Simulation summary

rVV10 run on SrH2S2, sheet finished: electron affinity (EA) = 1.6 eV
DFT (LDA) run on PbZnSeTe, 2D sheet, two monolayers stacked with a 180° twist, selenium above zinc (remark: doubtful) finished: electron affinity (EA) = 4.8 eV
vdW-DF-cx run on LaFI2, 2D sheet, parallel bilayer, I-on-I stacking finished: electron affinity (EA) = 3.9 eV
HSE06+D3 run on Te2Se, 2D sheet, bilayer, 180° twist, Te on top of Te (remark: doubtful) finished: electron affinity (EA) = 5.3 eV
MS-B86bl run on boron monoselenide (BSe), 2D sheet, two monolayers stacked with a 180° twist, selenium above boron finished: electron affinity (EA) = 2.8 eV
r²SCAN+D3(BJ) run on Ca2In2S5, 2D sheet, bilayer, 0° twist, S over deeper-lying S finished: electron affinity (EA) = 4.7 eV
r²SCAN+D4 run on gallium selenide (GaSe), 2D sheet, parallel bilayer, Se-on-Se stacking finished: electron affinity (EA) = 3.7 eV
DFT (LDA) run on chromium sulfide chloride (CrSCl), 2D sheet, parallel bilayer, Cl-on-Cl stacking (remark: doubtful) finished: electron affinity (EA) = 5.7 eV
DFT (LDA) run on WSTe, 2D sheet, two monolayers in the same orientation, sulfur above tellurium (remark: doubtful) finished: electron affinity (EA) = 3.3 eV